[DFT (r2SCAN)] amorphous InGaZnO4 (a-InGaZnO4), O atom (bonded to 2 Ga and 2 Zn; 3.98 Å from the defect) at interstitial H (charge -1; as a hydroxyl; nearest metals Zn at 2.1 Å, Ga at 2.4 Å, In at 2.5 Å, Zn at 2.6 Å and Zn at 2.7 Å) (remark: such values missed their lab check; a learned potential made the glass; metals trap two of the electrons, and in HSE06 such forms are almost never as stable as charge +1; includes a lasting rearrangement of the glass): nuclear quadrupole coupling constant C_Q of ¹⁷O = 2.23 MHz, electric-field-gradient (EFG) asymmetry η = 0.43